First-principles data

compound; space group; system; theory; remark; result
orthorhombic alumina; Pbcn; tellurium dopant on an aluminum site, 6.25% Te; mTASK; -; "total magnetization of the cell 0.995 μB; max. atomic spin moment ms 0.487 μB"
thortveitite-type indium disilicate; -; boron dopant on a silicon site, 1 in 8; r2SCAN+rVV10; -; ΔE_sub 4.31 eV
tetragonal FeCoPd2; I4/mmm; (100) facet, 3.7 Å film; r2SCAN; -; "DOS near EF (about ±0.2 eV) 0.667 states/eV per atom; spin polarization near EF -50.33 %; max. atomic spin moment ms 3.346 μB"
tetragonal BaAgGa3; I4mm; (100) facet, 9.0 Å film; HSE06; doubtful; DOS near EF (about ±0.2 eV) 0.521 states/eV per atom
cubic Ba2TiFeO6; Fm-3m; molybdenum dopant on a titanium site, 1 in 4; GAM; -; "DOS near EF (about ±0.4 eV) 0.196 states/eV per atom; spin polarization near EF 49.34 %; total magnetization of the cell 18 μB; max. atomic spin moment ms 3.785 μB"
orthorhombic Hf3TiIn; Cmcm; (001) facet, 8.7 Å film; GAM; -; electron work function 3.80 eV
monoclinic ordered YSc0.5Ga0.5N2; C2/m; (010) facet, 8.1 Å film; HSE06; -; ionization potential (IP) 3.92 eV
orthorhombic strontium thioaluminate; Cccm; -; HSE06; -; calculated E_gap 5.02 eV
monoclinic Ga6NP2As3; C2; neutral arsenic self-interstitial, 36-atom cell; vdW-DF-C09; doubtful; "total magnetization of the cell 0.319 μB; max. atomic spin moment ms 0.101 μB"
Rb2PdP2; Cmcm; neutral P interstitial, 30-atom cell; RS-DDH; -; "calculated largest energy gap near the Fermi level 1.179 eV; calculated E_gap (HOMO-LUMO) 1.179 eV; total magnetization of the cell 1 μB; max. atomic spin moment ms 0.217 μB"
GaSF; Pnnm; Sb substituting for S, 1 in 8; evGW0@r2SCAN; -; "calculated largest energy gap near the Fermi level 2.037 eV; calculated E_gap (HOMO-LUMO) 2.037 eV"
MgZnSe2; Pmn21; -; r2SCAN; -; formation enthalpy -1.15 eV per atom